DFT results

## CsRbHfF6 (P-31c)
r2SCAN + spin-orbit coupling results
valence-band spin-splitting energy: 0.00 meV
k-linear spin-splitting coefficient of the valence band: 0.00 eV Å
spin-orbit-induced spin splitting in the conduction band: 0.00 meV
conduction-band spin-splitting coefficient α: 0.00 eV Å

## C₁₆H₁₁Cl₄CsO₆ (P1̄)
r2SCAN + spin-orbit coupling results
valence-band spin-splitting energy: 0.00 meV
k-linear spin-splitting coefficient of the valence band: 0.00 eV Å
spin-orbit-induced spin splitting in the conduction band: 0.00 meV
conduction-band spin-splitting coefficient α: 0.00 eV Å